Simulation summary

| formula | space group | theory | band gap at 300 K, with r2SCAN's phonons [eV] |
|---|---|---|---|
| BeP4Si2Zn | I-4, No. 82 | HSE06's gap, shifted by Allen-Heine-Cardona theory (r2SCAN) and a learned potential's expansion (of a structure that only it relaxed) | 1.85 |
| ilmenite-type MgSnO3 | R-3 | HSE06's gap, shifted by Allen-Heine-Cardona theory (r2SCAN) and a learned potential's expansion (of a structure that only it relaxed) | 3.85 |
| Li2S4SnZn | Pc, No. 7 | HSE06's gap, shifted by Allen-Heine-Cardona theory (r2SCAN) and a learned potential's expansion (of a structure that only it relaxed) | 2.98 |
| ordered Sc0.125Ga0.875N | Cm, No. 8 | HSE06's gap, shifted by Allen-Heine-Cardona theory (r2SCAN) and a learned potential's expansion (of a structure that only it relaxed) | 3.05 |